Calculated properties

Ti in place of Si at the MoSi2(110) (tetragonal) / TaN(0001) (WC-type, Ta-terminated) coincidence interface, Si replaced by a solute atom 1.0 Å from the interface, coverage one solute per 0.71 nm², 4 and 9 surface cells matched, relative rotation 0.1°, TaN strained 2.8% and 2.5% by r²SCAN (remark: not checked against measurements; an idealized interface, with no sites tried inside the TaN) => E_seg vs. substitutional solute in bulk MoSi2 (E_seg < 0: segregation favored) -1.03 eV
S substituting for Si at the coincidence interface of tetragonal MoSi2(110) with bcc Ta(110), substituting on the most compressed Si site, one solute atom per 1.06 nm², matched at 3:7 surface cells, rotated by 24.7°, Ta strained by 1.4% and -3.1% by r²SCAN (remark: not checked against measurements; an idealized interface, with no sites tried inside the Ta) => E_seg vs. substitutional solute in bulk MoSi2 (E_seg < 0: segregation favored) -0.64 eV
Mn substitution for Si at the (114)[1-10] symmetric tilt GB in C11b-type MoSi2, areal solute density 1/0.81 nm⁻² by r²SCAN (remark: not checked against measurements) => energy of the solute at its most stable segregation site minus that on a substitutional site in bulk MoSi2 -1.58 eV
Cu substituting for Si at the coincidence interface of tetragonal MoSi2(110) with β-Si3N4(0001), one solute per 0.53 nm² of interface, lattice-matched at 3:1 surface cells with a 29.9° twist, mismatch strain of 3.1% and 2.8% taken up by Si3N4 by r²SCAN (remark: not checked against measurements; an idealized interface, with no sites tried inside the Si3N4) => energy of the solute at its most stable segregation site minus that on a substitutional site in bulk MoSi2 0.22 eV